{"formula": "monoclinic ZrO2, space group P21/c, with Ti substituted on 6.25% of the cation sublattice", "case": "in-plane lattice fixed to the polar phase's (001) plane at +1% biaxial strain, most stable orientation of this phase, one Zr30Ti2O64 special quasirandom structure", "xc": "HSE06 on r2SCAN+rVV10 geometries", "remark": "not checked against measurements", "calculated electronic band gap (counting any defect levels) [eV]": 4.7}